Calculated properties

At the r²SCAN level, a Ga atom (bonded to 4 O; 3.07 Å from the defect) at an O vacancy holding one H (charge +1; as H on metal; the missing O was bonded to 1 In, 1 Ga and 2 Zn; nearest metals Ga at 2.0 Å, Zn at 2.2 Å, Zn at 2.4 Å, In at 3.0 Å and Ga at 3.1 Å) in amorphous InGaZnO4 (remark: not checked against measurements; a learned potential made the glass; without the cell's charged background, about 0.2 eV higher per unit of positive charge; with the core hole its sign may differ) shows an initial-state ΔBE(Ga 1s) vs. the Ga mean in the defect-free film of 0.20 eV and an initial-state chemical shift of the Ga 1s XPS binding energy from the same atom's defect-free value of 0.20 eV.

According to PBEsol (partly with r2SCAN force constants) + T-matrix and Boltzmann transport, C on Hf's site in monoclinic HfO2 in P21/c (neutral, C relaxed off the site, like an interstitial beside a vacancy, averaged over directions) (remark: the same calculation in r2SCAN missed its lab check; the host's anharmonic force constants fit less well than usual) has a number density of defects degrading the 300 K lattice thermal conductivity by 10% of 2.4e+19 per cm³ and a number density of defects degrading the 300 K lattice thermal conductivity by 50% of 3.4e+20 per cm³.

According to HSE06 ΔSCF on r2SCAN+rVV10 geometries, a Cl atom (in Cl3H3MoN2; bonded to Mo; one of 2 alike) of the adsorbed product of the step O-MoCl4* + N2H4 → O-MoCl3(NHNH2)* + HCl (earlier: MoCl5 binds at O-H and loses Cl as HCl) on SiO2(101) (α-cristobalite, single SiOH: 4.9 nm⁻²) (0.61 nm⁻² coverage) (remark: not checked against measurements; the product may have lower forms) has a Cl 2p3/2 BE shift (reference: Cl attached to H in HCl vapor) of -2.30 eV.

According to r2SCAN+rVV10, CO adsorbed on Cl-terminated Si(100)-(2×1) with one Cl per dimer atom (molecular adsorption, coverage 0.85 nm⁻²) (remark: not checked against measurements) has an adsorption energy, defined as E(adsorbate/surface) − E(surface) − E(free adsorbate) of -0.10 eV.

At the r2SCAN+rVV10 level, the band of the rock of CH3 bonded to Ru and Si (mixed with the rock of CH3 bonded to Si; the 3rd highest in wavenumber of 3 such; 3 modes per cell) at the reacting site before the step Cl* + SiMe3* → SiMe3Cl (earlier: SiMe3Cl dissociates at its bond to Cl) on bare Ru(0001) surface (computational cell 1.0 nm² in area) (remark: not checked against measurements) shows an out-of-plane IR intensity per cell of 3.4 km/mol.

At the rev-vdW-DF2 level, the reaction C2H5* + O* → C2H4* + OH* on Mo(321) (remark: this method missed its lab check) shows an activation energy relative to the separately adsorbed reactants of 1.37 eV.